DFT results

formula & space group & method & bulk elastic modulus [GPa] \\
\hline
B$_{3}$Ti$_{2}$V & Cmcm & r²SCAN & 235 \\
BeCa$_{2}$Si$_{3}$ & P6/mmm & r²SCAN & 70 \\